Computed values

[r2SCAN+rVV10] monoclinic C13H22O [P21, no. 4]: electron effective mass for density of states calculations = 9.3 m0, CB effective density of states at 300 K = 7.2e+20 per cm³, gap to the next-higher conduction band = 0.33 eV, valence-band hole effective mass = 8.8 m0, mh* (DOS) = 9.8 m0, effective density of states for holes at T = 300 K = 7.7e+20 per cm³
[r2SCAN] rhombohedral Na4CoIr3S8 [R-3m, no. 166]: electron effective mass for density of states calculations = 1.7 m0, CB effective density of states at 300 K = 5.8e+19 per cm³, gap to the next-higher conduction band = 0.51 eV, valence-band hole effective mass = 1.5 m0, mh* (DOS) = 5.1 m0, effective density of states for holes at T = 300 K = 2.9e+20 per cm³
[r2SCAN] monoclinic Li4BiInO6 [C2, no. 5]: electron effective mass for density of states calculations = 0.52 m0, CB effective density of states at 300 K = 9.3e+18 per cm³, gap to the next-higher conduction band = 3.78 eV, valence-band hole effective mass = 2.8 m0, mh* (DOS) = 6.6 m0, effective density of states for holes at T = 300 K = 4.3e+20 per cm³
[r2SCAN] monoclinic Na2Cd3O4 [C2/m, no. 12]: electron effective mass for density of states calculations = 0.26 m0, CB effective density of states at 300 K = 3.3e+18 per cm³, gap to the next-higher conduction band = 3.30 eV, valence-band hole effective mass = 1.3 m0, mh* (DOS) = 4.2 m0, effective density of states for holes at T = 300 K = 2.2e+20 per cm³